{"formula": "barium hydride chloride", "sg": "P6₃/mmc", "xc": "r²SCAN", "remark": "without LO-TO splitting", "maximum zone-center phonon frequency (no LO-TO splitting) [1/cm]": 913}
{"formula": "FeMnBa₂O₆", "sg": "P4/mmm", "xc": "r²SCAN", "density of states within about 0.2 eV of the Fermi energy [states/eV per atom]": 0.105, "near-EF spin polarization [%]": 80.62, "maximum spin magnetic moment on a single atom [Bohr magnetons]": 3.154}
{"formula": "Pb₂V", "sg": "P6₂22", "xc": "revTPSS", "magnetic moment per atom [μB/atom]": 0.5}
{"formula": "wurtzite aluminium nitride", "case": "under 2.5 GPa pressure", "xc": "PBEsol", "relative volume variation [%]": -1.205}
{"formula": "PtFeSb", "sg": "P-62m", "case": "under 2 GPa pressure", "xc": "vdW-DF", "magnetic moment per atom [μB/atom]": 0.9}
{"formula": "ordered ZnS₀.₅Te₀.₅", "sg": "R3m", "case": "+1.6% (0001) biaxial strain", "xc": "HSE06@PBE", "calculated energy band gap [eV]": 1.2, "experiment": "unstrained ZnS0.5Te0.5 (alloy): band gap 2.36 eV"}
{"formula": "AgBi2", "sg": "P21/m", "xc": "MACE-MPA-0 (machine-learned potential)", "bulk modulus B0 [GPa]": 46}
{"formula": "Al₂CuCo", "sg": "P4mm", "xc": "MACE-MPA-0 (machine-learned potential)", "volume per atom [Å³/atom]": 13}
{"formula": "In2GaAlN4", "sg": "Pm", "case": "+2% uniaxial strain along [010]", "xc": "PBEsol", "reciprocal of the direction-averaged inverse hole effective mass [m₀]": 0.282, "E_strain [meV per atom]": 3.074, "uniaxial stress σ (positive in tension) [GPa]": 3.833}
{"formula": "niobia", "sg": "Pmmn", "xc": "PBE", "remark": "doubtful: it includes the strain energy of another functional's geometry", "formation enthalpy [eV/atom]": -2.7, "experiment": "Nb2O5 (phase not stated): formation enthalpy -1940 kJ/mol (298 K)"}
{"formula": "CoSi", "sg": "F-43m", "xc": "r²SCAN", "remark": "doubtful: it includes the strain energy of another functional's geometry", "total energy with respect to the P213 structure [meV per atom]": 994.5}
{"formula": "silver iron oxide", "sg": "C2/m", "xc": "PBEsol", "magnetic moment per atom [μB/atom]": 0.0}